{"compound": "β-Ga2O3", "space_group": "C2/m", "system": "vacancy of O next to a vacancy of O, charge +1, spin 1/2, on the O site with 3 Ga at a mean 1.91 Å and the O site with 3 Ga at a mean 1.87 Å, about C1 symmetry, nucleus: Ga with 5 O at 1.91 to 2.04 Å, 3.34 Å from the atom with the most spin", "method": "HSE06", "remark": "this charge is never the stable one", "CQ(⁶⁹Ga) [MHz]": 29.7, "ηQ": 0.14, "net unpaired spin inside the atomic Voronoi polyhedron [electrons]": 0.101, "integrated s spin density inside the atomic PAW sphere [electrons]": 0.013, "p-orbital spin population in the atom's PAW sphere [electrons]": 0.017, "d-orbital spin population in the atom's PAW sphere [electrons]": 0.007}
{"compound": "hexagonal gallium nitride", "system": "calcium-for-gallium substitution next to an indium-for-gallium substitution, charge +1, spin 1, about Cs symmetry, nucleus: Ga with 4 N at 1.93 to 1.95 Å, 4.67 Å from the atom with the most spin, mean of 2 alike", "method": "HSE06", "remark": "the sign means little, as η is near 1", "CQ(⁶⁹Ga) [MHz]": 5.07, "ηQ": 0.96}
{"compound": "sapphire (alumina)", "system": "gallium-for-aluminum substitution next to copper in an interstitial position, charge +2, spin 1/2, about C1 symmetry, nucleus: Ga with 6 O at 1.86 to 2.17 Å, part of the defect, 3.76 Å from the atom with the most spin", "method": "r2SCAN on HSE06 geometries", "CQ(⁶⁹Ga) [MHz]": 15.1, "net unpaired spin inside the atomic Voronoi polyhedron [electrons]": 0.003}